Calculated properties

compound & symmetry & method & result \\
\hline
cubic NaTaO3 & Pm-3m & DFT (LDA) & polycrystalline Poisson's ratio ν (Hill average) 0.268; v$_{L}$ (polycrystal) 7.392 km s⁻¹; v$_{t}$ (polycrystal) 4.165 km s⁻¹; Debye temperature from elastic wave velocities 604.7 K \\
Ti3Ag3Ir2 & R-3m & SevenNet-l3i5 (machine-learned potential) & ΔH$_{f}$ -0.09 eV/atom \\